Q: What does transition-state theory on RPBE with r²SCAN+rVV10's prefactor give for a single Mo adatom on a single pseudomorphic layer of Pd on Cu(100) (remark: not checked against measurements; a lower route may have been missed; the adatom is metastable, as it's lower once it enters or rearranges the surface; the adatom is partly embedded, or the surface buckles under it; probably depends on the cell's size; functionals disagree on its spin; the added element's arrangement is assumed; the prefactor is assumed, and may be tenfold off)?
A: The adatom-surface atom exchange rate per path at 25 °C is 5700 s⁻¹, the adatom-surface atom exchange rate per path at 100 °C is 340000 s⁻¹, the adatom-surface atom exchange rate per path at 250 °C is 3.6e+07 s⁻¹ and the adatom-surface atom exchange rate per path at 400 °C is 4.8e+08 s⁻¹.

Task: estimate the transition-state theory on r²SCAN+rVV10 result for a single Ru adatom on W(110) with Ni in a quarter of its top layer (remark: not checked against measurements; the added element's arrangement is assumed; the prefactor is assumed, and may be tenfold off).
Answer: adatom-surface atom exchange rate per path at 25 °C 1.3e-10 s⁻¹, adatom-surface atom exchange rate per path at 100 °C 3.9e-06 s⁻¹, adatom-surface atom exchange rate per path at 250 °C 0.48 s⁻¹ and adatom-surface atom exchange rate per path at 400 °C 320 s⁻¹

Task: estimate the transition-state theory on PBEsol with r²SCAN+rVV10's prefactor result for a single Ru adatom on Mo(110) with Cu in a quarter of its top layer (remark: not checked against measurements; the added element's arrangement is assumed; the prefactor is assumed, and may be tenfold off).
Answer: adatom-surface atom exchange rate per path at 25 °C 0.00024 s⁻¹, adatom-surface atom exchange rate per path at 100 °C 0.36 s⁻¹, adatom-surface atom exchange rate per path at 250 °C 1600 s⁻¹ and adatom-surface atom exchange rate per path at 400 °C 160000 s⁻¹

Task: estimate the transition-state theory on PBEsol with r²SCAN+rVV10's prefactor result for a single Mo adatom on the Ta(110) surface whose outermost layer is one-quarter Ga (remark: not checked against measurements; the added element's arrangement is assumed; the prefactor is assumed, and may be tenfold off).
Answer: adatom-surface atom exchange rate per path at 25 °C 4.2e-06 s⁻¹, adatom-surface atom exchange rate per path at 100 °C 0.018 s⁻¹, adatom-surface atom exchange rate per path at 250 °C 260 s⁻¹ and adatom-surface atom exchange rate per path at 400 °C 51000 s⁻¹